## tBuCOOH adsorbed on bare Ru(0001), adsorbed without dissociation, 0.99/nm²
rev-vdW-DF2 results
shortest bond from adsorbate O to surface Ru: 2.13 Å

## atomic O adsorbed on bare RuO2(110), coverage 0.85 per nm²
RPBE results
remark: may include a change of the slab's magnetic state; the slab's magnetism is unchecked
shortest bond from adsorbate O to surface Ru: 1.71 Å

## O adatom on clean RuAl(110), adsorbate surface density 1.00 × 10¹⁸ m⁻²
r2SCAN+rVV10 results
shortest bond from adsorbate O to surface Ru: 2.01 Å
shortest bond from adsorbate O to surface Al: 1.79 Å